Calculations on a surface Ti atom (bonded to 5 N, and to C of the adsorbate; 0.1 Å above the adsorbate-free surface's top heavy atom; one of 2 alike) beside the adsorbed product of the step InMe2* → InMe* + Me* (earlier: InMe3 dissociates at its bond to Me) on bare TiN(100) (coverage 0.86 per nm²) with RPBE ΔSCF on r2SCAN+rVV10 geometries (remark: its lab check passed, but had no case like this; the program warned about the relaxation's electronic state; the product may have lower forms) yield a Ti 2p3/2 chemical shift referenced to the substrate's own Ti 2p3/2 line of 0.32 eV.
With PBEsol ΔSCF on r2SCAN+rVV10 geometries, we obtain for a surface Ti atom (bonded to 5 O, and to N of the adsorbate; 1.5 Å below the adsorbate-free surface's top heavy atom) beside intact adsorbed trimethyl(pyrrolidino)silane on hydroxylated anatase TiO₂(001) slab with 4.7 terminally bound OH per nm² of surface (0.78 nm⁻² coverage) (remark: its lab check passed, but had no case like this; the real surface's full reconstruction is left out; at best metastable, as a reacted form is lower; less sure for a transition metal in a compound) a Ti 2p3/2 chemical shift referenced to the substrate's own Ti 2p3/2 line of -0.16 eV.